DFT results

crystal	symmetry	functional	result
monoclinic HfZrFeGe2	C2/m, No. 12	DFT (r2SCAN)	Fermi-level DOS including spin-orbit effects 0.41 per eV per atom
orthorhombic La3Ni3Ir	Cmcm, No. 63	DFT (r2SCAN)	Fermi-level DOS including spin-orbit effects 0.72 per eV per atom; cohesive energy including spin-orbit coupling 4.91 eV per atom